Simulation summary

We ran DFT-r2SCAN on Y3Sc7O14 in P1 and found that its formation energy from the elements is -3.7 eV/atom. We ran DFT-r2SCAN on BaY2F8 in C2/m and found that its compression modulus is 89 GPa.